DFT results

crystal & symmetry & case & functional & strain energy per atom [meV per atom] & uniaxial stress (+ tensile, − compressive) [GPa] \\
\hline
CaPtPb$_{2}$O$_{6}$ & No. 65 & under uniaxial strain of +4.5% in the [100] direction & MS-B86bl & 13.37 & 6.699 \\